DFT results

MACE-MPA-0 (machine-learned potential) gives Mg4CdHgS6 in P1 a K0 of 54 GPa. SevenNet-0 (machine-learned potential) predicts that rhombohedral Mg4RhHg2Ag in R-3m has a K0 of 68 GPa. DFT-PBEsol gives orthorhombic KRb3I4 in Cmmm a K0 of 11 GPa. PET-MAD-S 1.6+D3(BJ) (machine-learned potential) gives Ga5Al2Sb7 in I-4m2 a K0 of 52 GPa. PET-OMat-S (machine-learned potential) predicts that orthorhombic Zr2IrAu in Pmc2_1 has a K0 of 144 GPa. DFT-PBEsol gives orthorhombic TiZr2C2 in Immm a K0 of 173 GPa. SevenNet-l3i5 (machine-learned potential) gives tetragonal V3NbNi2 in P4/mmm a K0 of 190 GPa. rVV10 predicts that trigonal PdTeSe in P-3m1 has a K0 of 61 GPa.